According to DFT (PBE), BaSrTi2O6 (Pm) (+1.2% biaxial strain in the (001) plane) has a longest center-to-vertex distance in the Ba coordination polyhedron of 2.992 angstrom and an out-of-plane strain normal to (001) of -1.679 %. According to DFT (PBEsol), BaS2 (C2/c) (+3% biaxial strain in the (001) plane) has a longest center-to-vertex distance in the Ba coordination polyhedron of 3.232 angstrom and an out-of-plane strain normal to (001) of -3.120 %. At the DFT (PBEsol) level, orthorhombic perovskite BaTiO3 (-1.5% (010) biaxial strain) shows a longest center-to-vertex distance in the Ba coordination polyhedron of 2.868 angstrom and an out-of-plane strain normal to (010) of 0.711 %. At the r2SCAN meta-GGA level, BaPbZr2O6 (Pmm2) (+3% biaxial strain in the (001) plane) shows a longest center-to-vertex distance in the Ba coordination polyhedron of 3.126 angstrom and an out-of-plane strain normal to (001) of -1.876 %.